{"formula": "ScFe₂SbS₅", "sg": "P2₁/m", "xc": "HSE06+D3", "magnetic moment [μB/atom]": 0.00}
{"formula": "Mn₂CaF₆", "sg": "P-3m1", "xc": "r2SCAN+U", "shear modulus [GPa]": 38, "Young's modulus [GPa]": 101}
{"formula": "Ga₂Fe₂Te₅", "sg": "P4", "xc": "r2SCAN+rVV10", "formation energy [eV/atom]": -0.18}
{"formula": "K₂Mn₇Fe₄O₂₂H₂", "sg": "P1", "xc": "r2SCAN+U", "largest atomic moment [μB]": 3.95, "magnetisation [T]": 0.34, "lead of parallel spins over the best other order [meV per magnetic atom]": -85.3}